Simulation summary

PBEsol+D3 gives a (100)-oriented CaCdF4 surface (#12) (film 12.5 angstroms in thickness) an electron affinity of 3.4 eV. PBEsol gives a (11-20)-oriented GaAlPSb surface (#156) (film 8.2 angstroms in thickness) an electron affinity of 3.9 eV.